DFT results

Compound	System	Method	Remark	Segregation energy from a substitutional site in bulk Mo (negative if bound) [eV]
Ti at the Σ7 (321)[-111] symmetric tilt grain boundary in bcc Mo	substituting on the most compressed Mo site, one solute atom per 0.93 nm²	r2SCAN	this method missed its lab check	0.21